Computed values

formula, space group, method, result
Fe3IrP2, Pmc21, DFT (r2SCAN), E_form -0.30 eV atom⁻¹
monoclinic silica, No. 12, DFT (r2SCAN), number of electrons in occupied 3p states per Si atom 0.9; occupied Si 3p band center relative to the valence band maximum -4.64 eV; number of electrons in occupied 2p states per O atom 5.2; occupied O 2p band center relative to the valence band maximum -2.78 eV
rhombohedral HoAu3Al7, No. 167, DFT (r2SCAN), number of electrons in occupied 5d states per Ho atom 2.3; occupied Ho 5d band center relative to the Fermi level -2.55 eV; number of electrons in occupied 5d states per Au atom 9.5; occupied Au 5d band center relative to the Fermi level -6.18 eV; number of electrons in occupied 3p states per Al atom 2.3; occupied Al 3p band center relative to the Fermi level -3.87 eV
tetragonal CaRhGa6, No. 123, DFT (r2SCAN), modulus of rigidity 30.9 GPa; Young modulus 82.1 GPa; Poisson's coefficient ν 0.33; density 6.31 g/cm³; bulk modulus B 80.3 GPa; universal anisotropy index A^U 0.23
Ba3Sr2InAl5, P-6m2, DFT (r2SCAN), V/N 31.5 Å^3/atom
monoclinic Y2MgCu2, No. 15, DFT (r2SCAN), energy width ΔE of the hyperbolic window 0.00 eV; interband ε2 averaged over 800–2500 nm 44
orthorhombic TaAl2, No. 62, DFT (r2SCAN), shortest Al–Al bond length 2.65 Å; shortest Ta–Al bond length 2.70 Å
monoclinic Sr6Sc2Al4O15, No. 5, DFT (r2SCAN), C11 191 GPa; C12 59.2 GPa; C13 91.4 GPa; C22 218 GPa; C23 67.5 GPa; C33 202 GPa